Computed values

We ran BLYP on Sr4SbCl5 in Immm and found that its volume is 35.3 Å³/atom.